Computed values

1. Ba2CaOs3O12 (space group C2): r²SCAN hole mass (at 27° from the normal to the ab plane) 1.6 m_e, hole mass (along b) 3.4 m_e, hole mass (at 7° from [10−1]) 8.3 m_e
2. AgPbCuO4 (space group No. 74): r²SCAN hole mass (along a) 0.86 m_e, hole mass (along c) 1.8 m_e, hole mass (along b) 7.6 m_e
3. C7H11Cl4N2Sb (space group No. 15): r2SCAN+rVV10 hole mass (at 7° from the normal to the ab plane) 1.9 m_e, hole mass (at 7° from a) 8.2 m_e, hole mass (along b) 36 m_e
4. AmB4O8 (space group No. 15): r²SCAN hole mass (at 25° from [101]) 3.9 m_e, hole mass (along b) 9.0 m_e, hole mass (at 18° from [10−1]) 13 m_e
5. Eu3Y(PO4)4 (space group No. 8): r²SCAN hole mass (at 6° from [10−1]) 18 m_e, hole mass (at 6° from [101]) 38 m_e
6. tungsten trioxide (space group No. 62): r²SCAN hole mass (along a) 2.7 m_e, hole mass (along c) 3.0 m_e, hole mass (along b) 6.8 m_e
7. KNaCuBr4 (space group No. 2): r2SCAN+rVV10 hole mass (at 9° from [01−1]) 5.7 m_e, hole mass (at 10° from [011]) 12 m_e, hole mass (at 9° from a) 26 m_e
8. calcium hexafluorotitanate (space group No. 148): r²SCAN hole mass (in the ab plane) 16 m_e, hole mass (along c) 16 m_e